According to DFT-r2SCAN, an O vacancy with added NH near the interface of amorphous HfO2 on amorphous In3GaZn2O8 (0.5 Å into the amorphous In3GaZn2O8 from interface 1) (remark: one site in one model; a metastable level in HSE06; the glass itself may hold the carrier; the passivant doesn't stay bonded at the defect; includes a wider rearrangement of the stack; its depth differs with its charge; the same calculation in HSE06 missed its lab check) has a (+2/+1) charge transition level above the a-In₃GaZn₂O₈ VBM of 0.24 eV.